First-principles data

SevenNet-0 (machine-learned potential) predicts that Mg4Rh2NiAu [R-3m] has a second-order elastic constant C44 of 22.52 GPa, a ν (Hill average) of 0.383, an aggregate compressional wave velocity VP of 4.380 km s⁻¹, a transverse wave speed cT in a polycrystalline solid of 1.909 km s⁻¹ and a θD from elastic constants of 257.6 K.
r2SCANh predicts that ordered In0.2Ga0.2Al0.6Sb [Cm] (+1.6% biaxial strain in (001), no Poisson relaxation) has a calculated direct gap Eg,dir of 1.249 eV.
PBEsol predicts that Nb4Mn4Ni4Zn3Ga [P-43m] has a density of 8.839 g/cm3, a ⟨dNN⟩ of 2.547 Å, a length of lattice vector a of 5.898 Å and an avg. NN distance at the Zn site (8 neighbors) of 2.553 Å.
PBEsol predicts that CsS3F [R3m] has a formation enthalpy of -0.66 eV/atom.